Relaxed structures from a DFT study of Ge on B's site at the As core of the 90° Shockley partial in BAs (F-43m)

They can include metastable forms and reference structures, such as a clean host or a free molecule. Learned potentials proposed many of the starting structures, and made any amorphous part.

The defect in the dipole's cell (As288B287Ge, charge -3), relaxed in r2SCAN:
576
Lattice="16.5858 -16.6472 0.0114 18.557 16.6472 -0.0169 0 0 13.5337" pbc="T T T"
As 17.343 -14.206 0.036
B 19.249 -13.492 0.032
As 13.293 -11.453 0.025
As 19.158 -11.421 0.022
B 15.243 -10.74 0.025
B 21.071 -10.697 0.015
As 9.281 -8.689 0.018
As 15.206 -8.658 0.019
As 21.041 -8.645 0.011
B 11.255 -7.969 0.005
B 17.162 -7.964 0.018
As 17.18 -5.888 0.018
As 22.984 -5.913 0.001
B 24.922 -5.262 0.01
B 7.255 -5.168 0.014
B 13.26 -5.177 0.013
B 19.141 -5.197 0.014
As 24.951 -3.222 0.005
As 30.642 -3.207 0.013
As 7.191 -3.076 0.008
As 13.337 -3.09 0.015
As 19.224 -3.125 0.018
B 26.885 -2.623 0.029
B 3.22 -2.427 0.033
B 15.348 -2.418 0.017
B 21.189 -2.44 0.009
As 21.369 -0.366 0.014
As 32.346 -0.377 0.035
As 15.559 -0.342 0.031
B 17.54 0.346 0.02
As 17.767 2.42 0.021
As 30.031 2.351 0.044
As 6.493 2.493 0.011
As 12.055 2.557 0.027
B 25.809 2.984 0.025
B 19.749 3.115 0.027
B 31.96 3.116 0.029
B 13.99 3.179 0.012
As 25.846 5.113 -0.008
As 14.071 5.229 0.007
As 19.876 5.191 0.012
B 27.841 5.83 0.004
B 16.014 5.906 0.008
B 21.863 5.875 0.013
As 16.049 7.967 0.006
As 21.898 7.962 0.009
B 12.195 8.636 -0.005
B 17.991 8.663 0.006
B 23.865 8.668 0.017
As 12.188 10.67 -0.004
As 17.975 10.734 0.007
As 23.854 10.759 0.009
B 14.105 11.386 -0.001
B 19.914 11.434 0.008
As 19.843 13.51 0.012
B 15.947 14.181 0.009
As 27.076 -0.623 0.13
As 3.008 -0.335 0.081
B 30.381 0.275 0.057
B 1.02 0.354 0.057
B 6.746 0.397 0.084
B 11.595 0.573 0.302
B 9.945 0.57 0.998
As 9.322 2.546 1.529
As 10.301 -3.008 1.595
B 7.363 5.977 1.645
As 14.431 -14.222 1.728
B 16.349 -13.501 1.727
As 16.244 -11.429 1.716
As 22.043 -11.39 1.697
B 12.258 -10.792 1.712
B 18.177 -10.727 1.713
As 12.237 -8.68 1.703
As 18.141 -8.655 1.708
As 23.931 -8.639 1.678
B 8.288 -7.97 1.709
B 14.211 -7.972 1.711
B 20.081 -7.954 1.704
B 25.871 -7.99 1.693
As 25.87 -5.961 1.698
As 14.228 -5.877 1.711
As 20.099 -5.89 1.705
As 8.289 -5.843 1.699
B 27.812 -5.343 1.706
B 16.21 -5.194 1.711
B 22.048 -5.206 1.697
B 10.278 -5.127 1.653
As 27.812 -3.334 1.709
As 4.245 -3.099 1.726
As 16.29 -3.114 1.716
As 22.119 -3.14 1.701
B 29.695 -2.562 1.711
B 24.075 -2.481 1.701
B 6.201 -2.363 1.736
B 12.381 -2.355 1.688
B 18.277 -2.427 1.711
As 29.41 -0.531 1.722
As 18.454 -0.351 1.72
As 24.217 -0.404 1.7
B 20.438 0.331 1.709
B 26.177 0.253 1.705
B 33.263 0.339 1.718
B 14.681 0.363 1.733
As 26.726 2.281 1.729
As 14.885 2.44 1.707
As 20.719 2.402 1.705
As 3.648 2.458 1.716
B 28.878 2.956 1.706
B 16.844 3.126 1.711
B 22.762 3.073 1.702
B 5.521 3.201 1.694
B 11.171 3.312 1.686
As 28.831 5.097 1.699
As 16.955 5.199 1.701
As 22.847 5.159 1.699
As 11.2 5.316 1.691
B 24.853 5.822 1.699
B 13.139 5.938 1.694
B 18.918 5.894 1.702
As 24.874 7.947 1.696
As 13.158 7.974 1.693
As 18.959 7.969 1.7
B 15.089 8.661 1.697
B 20.919 8.664 1.7
As 15.072 10.716 1.697
As 20.908 10.748 1.701
B 16.995 11.423 1.698
B 22.861 11.462 1.701
As 16.924 13.49 1.7
B 18.837 14.201 1.702
As 18.638 16.293 1.713
As 12.719 -0.283 1.772
B 3.978 0.378 1.782
As 6.041 -0.262 1.877
As 9.84 -0.235 3.032
B 9.401 -2.298 3.295
As 27.065 -0.597 3.303
B 8.348 3.285 3.252
As 8.33 5.307 3.314
As 17.346 -14.204 3.417
B 19.251 -13.487 3.416
As 13.29 -11.457 3.403
As 19.158 -11.42 3.404
B 15.241 -10.743 3.404
B 21.076 -10.71 3.396
As 9.278 -8.694 3.397
As 15.206 -8.662 3.401
As 21.044 -8.651 3.393
B 11.247 -7.96 3.389
B 17.162 -7.966 3.399
B 22.975 -7.96 3.377
As 17.182 -5.89 3.399
As 22.984 -5.914 3.387
As 11.255 -5.84 3.372
B 24.924 -5.264 3.386
B 13.248 -5.163 3.403
B 19.142 -5.196 3.396
B 7.307 -5.112 3.4
As 24.953 -3.222 3.396
As 30.641 -3.202 3.41
As 13.304 -3.066 3.413
As 19.228 -3.124 3.397
As 7.297 -2.974 3.397
B 26.885 -2.609 3.387
B 3.2 -2.429 3.409
B 15.331 -2.41 3.411
B 21.191 -2.438 3.395
As 21.374 -0.364 3.398
As 32.346 -0.373 3.402
As 2.98 -0.337 3.428
B 17.531 0.349 3.425
B 23.349 0.273 3.426
B 30.379 0.28 3.38
B 1.007 0.355 3.414
B 11.78 0.397 3.446
As 23.705 2.34 3.413
As 17.779 2.422 3.4
As 29.996 2.35 3.386
As 12.016 2.485 3.374
As 6.471 2.562 3.4
B 25.799 2.983 3.423
B 13.963 3.143 3.393
B 19.771 3.115 3.394
B 31.941 3.112 3.389
As 25.839 5.106 3.406
As 14.057 5.208 3.386
As 19.884 5.193 3.391
B 27.836 5.825 3.39
B 16.005 5.895 3.391
B 21.871 5.879 3.388
B 10.249 5.977 3.375
As 10.251 8.001 3.382
As 16.043 7.96 3.388
As 21.908 7.969 3.387
B 12.198 8.638 3.387
B 17.985 8.659 3.39
B 23.886 8.67 3.385
As 12.191 10.668 3.389
As 17.97 10.731 3.39
As 23.885 10.783 3.385
B 14.106 11.389 3.395
B 19.907 11.43 3.39
As 19.832 13.506 3.392
B 15.948 14.184 3.392
As 15.533 -0.335 3.451
B 6.929 0.567 3.701
B 8.57 0.563 4.408
As 9.186 2.528 4.931
As 10.288 -3.008 5.045
B 7.371 5.965 5.031
As 14.415 -14.227 5.103
B 16.34 -13.508 5.105
As 16.239 -11.434 5.099
As 22.04 -11.382 5.095
B 12.28 -10.761 5.091
B 18.173 -10.731 5.096
As 12.251 -8.664 5.081
As 18.137 -8.66 5.092
As 23.937 -8.641 5.064
B 8.286 -7.974 5.088
B 14.219 -7.964 5.09
B 20.075 -7.962 5.086
B 25.873 -7.974 5.079
As 14.236 -5.876 5.088
As 20.092 -5.9 5.086
As 25.872 -5.942 5.083
As 8.288 -5.85 5.087
B 27.815 -5.307 5.084
B 16.216 -5.194 5.09
B 22.032 -5.219 5.08
B 10.271 -5.129 5.069
As 27.804 -3.278 5.083
As 22.107 -3.163 5.083
As 4.226 -3.118 5.09
As 16.301 -3.118 5.092
B 24.037 -2.498 5.083
B 29.671 -2.502 5.092
B 6.159 -2.367 5.087
B 18.287 -2.426 5.089
B 12.331 -2.349 5.125
As 24.33 -0.47 5.079
As 18.478 -0.352 5.097
As 29.523 -0.404 5.095
B 20.453 0.337 5.087
B 27.492 0.25 5.085
B 33.262 0.337 5.102
B 3.855 0.374 5.132
As 26.968 2.3 5.055
As 14.869 2.439 5.093
As 20.713 2.408 5.085
As 3.644 2.464 5.097
B 16.838 3.122 5.085
B 22.736 3.088 5.081
B 28.951 3.057 5.08
B 5.525 3.22 5.097
B 11.122 3.183 5.062
As 28.877 5.149 5.076
As 11.172 5.243 5.062
As 16.953 5.197 5.083
As 22.839 5.17 5.081
B 24.84 5.848 5.078
B 13.119 5.901 5.076
B 18.918 5.89 5.081
As 13.147 7.948 5.076
As 18.958 7.965 5.08
As 24.868 7.958 5.076
B 15.083 8.645 5.08
B 20.918 8.659 5.079
As 15.072 10.703 5.081
As 20.903 10.74 5.079
B 16.994 11.421 5.082
B 22.854 11.448 5.074
As 16.926 13.494 5.085
B 18.843 14.201 5.087
As 18.656 16.295 5.099
As 5.804 -0.283 5.179
As 12.484 -0.258 5.247
B 14.559 0.37 5.152
As 8.676 -0.263 6.41
B 9.134 -2.327 6.669
B 23.346 0.269 6.734
As 23.702 2.335 6.749
B 25.807 2.984 6.694
B 8.345 3.265 6.664
As 25.843 5.111 6.748
As 8.321 5.293 6.718
As 17.342 -14.206 6.802
B 19.248 -13.492 6.799
As 13.291 -11.452 6.786
As 19.158 -11.421 6.789
B 15.242 -10.74 6.79
B 21.071 -10.698 6.782
As 9.28 -8.69 6.78
As 15.206 -8.658 6.785
As 21.041 -8.646 6.778
B 11.254 -7.97 6.77
B 17.162 -7.964 6.784
B 22.973 -7.959 6.759
As 11.269 -5.86 6.753
As 17.18 -5.888 6.784
As 22.983 -5.915 6.767
B 24.921 -5.266 6.777
B 7.255 -5.169 6.777
B 13.26 -5.178 6.779
B 19.141 -5.198 6.78
As 24.95 -3.226 6.769
As 30.638 -3.201 6.776
As 7.191 -3.076 6.774
As 13.337 -3.09 6.78
As 19.224 -3.125 6.783
B 26.884 -2.63 6.778
B 3.22 -2.427 6.799
B 15.348 -2.418 6.781
B 21.189 -2.44 6.775
As 21.368 -0.367 6.776
As 32.341 -0.374 6.797
As 3.008 -0.335 6.847
As 15.559 -0.342 6.794
B 17.54 0.346 6.78
B 30.375 0.28 6.815
B 1.02 0.355 6.823
As 17.768 2.42 6.775
As 30.021 2.353 6.771
As 6.493 2.493 6.778
As 12.055 2.557 6.793
B 19.749 3.115 6.766
B 31.953 3.117 6.778
B 13.99 3.179 6.778
As 14.071 5.229 6.773
As 19.876 5.191 6.774
B 27.839 5.829 6.762
B 16.014 5.906 6.774
B 21.863 5.875 6.771
B 10.247 5.958 6.751
As 10.249 7.991 6.755
As 16.049 7.967 6.773
As 21.898 7.962 6.772
B 12.195 8.636 6.763
B 17.991 8.663 6.772
B 23.866 8.666 6.762
As 12.187 10.67 6.763
As 17.975 10.734 6.773
As 23.855 10.758 6.766
B 14.104 11.389 6.765
B 19.914 11.434 6.773
As 19.843 13.51 6.778
B 15.945 14.184 6.774
As 27.059 -0.631 6.851
B 6.746 0.397 6.85
B 11.595 0.573 7.069
B 9.945 0.57 7.765
As 26.854 2.201 8.28
As 9.323 2.547 8.296
As 23.932 -8.638 8.445
B 10.28 -5.124 8.418
As 10.302 -3.006 8.36
B 26.184 0.216 8.443
B 28.931 2.96 8.447
B 22.706 3.076 8.432
B 24.838 5.862 8.436
B 7.363 5.978 8.412
As 24.865 7.975 8.447
As 14.423 -14.223 8.487
B 16.344 -13.502 8.49
As 16.243 -11.43 8.482
As 22.043 -11.39 8.464
B 12.262 -10.79 8.477
B 18.176 -10.727 8.479
As 12.239 -8.676 8.468
As 18.14 -8.656 8.475
B 8.291 -7.962 8.47
B 14.213 -7.971 8.477
B 20.081 -7.955 8.471
B 25.872 -7.989 8.461
As 25.87 -5.96 8.465
As 14.228 -5.876 8.477
As 20.098 -5.891 8.471
As 8.29 -5.837 8.463
B 27.811 -5.337 8.472
B 16.209 -5.195 8.477
B 22.047 -5.208 8.463
As 27.81 -3.325 8.471
As 4.246 -3.1 8.491
As 16.288 -3.115 8.481
As 22.117 -3.142 8.467
B 29.693 -2.557 8.475
B 24.075 -2.484 8.467
B 6.201 -2.363 8.502
B 12.382 -2.354 8.454
B 18.273 -2.43 8.476
As 29.409 -0.524 8.483
As 18.445 -0.354 8.482
As 24.209 -0.405 8.46
As 12.72 -0.282 8.538
B 20.425 0.325 8.468
B 33.26 0.339 8.481
B 3.978 0.378 8.549
B 14.682 0.363 8.498
As 14.887 2.439 8.472
As 20.681 2.401 8.453
As 3.647 2.458 8.483
B 16.846 3.126 8.472
B 5.521 3.201 8.461
B 11.172 3.312 8.453
As 28.834 5.104 8.457
As 16.955 5.198 8.466
As 22.836 5.166 8.465
As 11.2 5.316 8.458
B 13.139 5.939 8.461
B 18.918 5.893 8.466
As 13.158 7.975 8.46
As 18.96 7.969 8.465
B 15.089 8.662 8.463
B 20.919 8.665 8.464
As 15.072 10.717 8.463
As 20.908 10.748 8.466
B 16.995 11.423 8.464
B 22.862 11.459 8.464
As 16.923 13.491 8.465
B 18.836 14.201 8.468
As 18.636 16.293 8.478
As 6.041 -0.262 8.643
As 9.841 -0.235 9.799
B 8.348 3.285 10.019
B 22.975 -7.959 10.144
As 11.26 -5.83 10.139
B 9.402 -2.298 10.062
As 27.074 -0.583 10.073
B 30.382 0.272 10.146
As 12.018 2.485 10.141
As 8.33 5.307 10.081
B 10.249 5.978 10.142
As 10.251 8.002 10.149
As 17.342 -14.204 10.183
B 19.248 -13.487 10.182
As 13.29 -11.458 10.17
As 19.157 -11.42 10.171
B 15.241 -10.744 10.171
B 21.075 -10.71 10.162
As 9.295 -8.662 10.164
As 15.206 -8.663 10.168
As 21.044 -8.651 10.16
B 17.161 -7.968 10.166
B 11.26 -7.944 10.156
As 17.179 -5.893 10.166
As 22.985 -5.912 10.155
B 24.925 -5.26 10.153
B 13.252 -5.158 10.17
B 19.138 -5.202 10.163
B 7.308 -5.111 10.167
As 24.956 -3.217 10.164
As 30.642 -3.203 10.174
As 13.306 -3.063 10.179
As 19.218 -3.134 10.164
As 7.298 -2.973 10.164
B 26.888 -2.598 10.155
B 21.176 -2.457 10.162
B 3.201 -2.431 10.176
B 15.332 -2.409 10.178
As 21.332 -0.394 10.162
As 32.349 -0.375 10.168
As 2.979 -0.338 10.195
As 15.532 -0.334 10.218
B 23.292 0.216 10.19
B 17.529 0.348 10.192
B 1.005 0.355 10.18
B 11.782 0.397 10.213
As 23.453 2.267 10.175
As 30.006 2.342 10.154
As 17.771 2.422 10.167
As 6.471 2.562 10.167
Ge 25.775 2.93 10.218
B 13.967 3.143 10.16
B 19.759 3.116 10.161
B 31.945 3.111 10.155
As 14.058 5.208 10.153
As 19.878 5.194 10.158
As 25.842 5.314 10.174
B 16.006 5.894 10.157
B 21.864 5.884 10.155
B 27.872 5.868 10.158
As 16.043 7.959 10.154
As 21.906 7.974 10.154
B 12.197 8.642 10.154
B 17.986 8.658 10.157
B 23.883 8.678 10.152
As 12.19 10.673 10.156
As 17.971 10.73 10.156
As 23.883 10.788 10.151
B 14.106 11.389 10.16
B 19.908 11.43 10.157
As 19.832 13.506 10.158
B 15.949 14.183 10.158
B 6.929 0.567 10.468
B 8.57 0.563 11.175
As 9.187 2.528 11.697
As 23.937 -8.64 11.831
B 25.874 -7.972 11.846
As 25.873 -5.94 11.85
B 22.033 -5.218 11.847
B 10.274 -5.126 11.837
As 10.289 -3.006 11.812
B 24.039 -2.493 11.85
As 24.326 -0.459 11.841
B 11.123 3.183 11.829
As 11.173 5.243 11.829
As 22.829 5.177 11.849
B 13.119 5.901 11.843
B 7.371 5.966 11.798
As 13.147 7.949 11.842
As 18.959 7.965 11.848
B 15.084 8.645 11.846
B 20.918 8.659 11.848
As 15.072 10.702 11.847
As 20.903 10.741 11.847
B 16.994 11.42 11.849
B 22.855 11.446 11.845
As 14.412 -14.228 11.876
B 16.338 -13.508 11.874
As 16.239 -11.434 11.866
As 22.04 -11.381 11.862
B 12.286 -10.757 11.86
B 18.173 -10.731 11.863
As 12.254 -8.66 11.85
As 18.137 -8.66 11.859
B 8.289 -7.965 11.861
B 14.222 -7.962 11.858
B 20.075 -7.962 11.853
As 14.236 -5.875 11.856
As 20.092 -5.9 11.854
As 8.289 -5.843 11.856
B 27.814 -5.3 11.853
B 16.216 -5.195 11.857
As 27.804 -3.268 11.856
As 22.107 -3.162 11.852
As 4.226 -3.119 11.858
As 16.299 -3.118 11.86
B 29.679 -2.512 11.862
B 6.16 -2.367 11.855
B 18.283 -2.429 11.858
B 12.332 -2.348 11.893
As 18.47 -0.354 11.868
As 29.546 -0.422 11.869
As 5.803 -0.283 11.946
B 27.537 0.199 11.893
B 20.442 0.33 11.861
B 33.262 0.336 11.871
B 3.855 0.374 11.898
B 14.56 0.37 11.921
As 14.87 2.439 11.862
As 20.674 2.408 11.872
As 3.643 2.464 11.864
B 16.841 3.122 11.858
B 22.68 3.09 11.883
B 29.018 3.065 11.878
B 5.524 3.22 11.863
As 16.953 5.197 11.851
As 28.885 5.157 11.854
B 18.918 5.889 11.851
B 24.825 5.892 11.877
As 24.859 7.989 11.861
As 16.927 13.493 11.851
B 18.843 14.201 11.854
As 18.656 16.295 11.867
As 12.485 -0.257 12.015
As 27.118 2.227 12.046
As 8.676 -0.263 13.177
B 9.134 -2.327 13.437
B 8.345 3.265 13.43
B 22.973 -7.958 13.526
As 11.269 -5.86 13.522
B 23.348 0.269 13.507
As 23.701 2.335 13.524
As 8.321 5.293 13.485
B 10.247 5.958 13.517
As 10.249 7.991 13.521
